First-principles data

Compound	Space group	Theory	Bulk elastic modulus [GPa]	expt.
BaCoCuLuO₅	P4mm, tetragonal	MACE-MPA-0 (machine-learned potential)	104	-
CNSi₂Ti₄	P3̄m1, trigonal	GGA-PBEsol	186	-
Ag₂LiSbSe₄	I4̄2m, tetragonal	PET-OMAD-S+D3(BJ) (machine-learned potential)	41	-
magnesium orthogermanate (Mg₂GeO₄)	P3̄m1, trigonal	SevenNet-l3i5+D3(BJ) (machine-learned potential)	116	Mg2GeO4 (phase not stated): bulk modulus 179 GPa
Sc3Cu2Hg	P4/mmm	HSE	88	-
Cu₄Lu	I4/m, tetragonal	r²SCAN	112	-
Ti2WAl2	P4/mbm	GGA-PBEsol	151	-
Cu₂GeHgS₂Te₂	Fmm2, orthorhombic	PET-OMAD-S (machine-learned potential)	59	-